tetragonal (P42/nmc) ZrO2 with La on 6.25% of the cation sites and Cl on 3.12% of the anion sites, stress-free, one quasi-random Zr30La2O62Cl2 cell by r2SCAN+rVV10 (remark: the tetragonal cell is distorted, and is tetragonal only on average) → average AIM (Bader) charge of La 2.17 e, average AIM (Bader) charge of Zr 2.68 e, average AIM (Bader) charge of Cl -0.71 e, average AIM (Bader) charge of O -1.34 e
antipolar o-ZrO2 (Pbca) with 12.5% La cation substitution compensated by 3.12% vacancies on the O sublattice, clamped to the polar phase's (001) plane at 0% biaxial strain, in its own lowest orientation, one quasi-random Zr28La4O62 cell by r2SCAN+rVV10 → average AIM (Bader) charge of La 2.15 e, average AIM (Bader) charge of Zr 2.68 e, average AIM (Bader) charge of O -1.35 e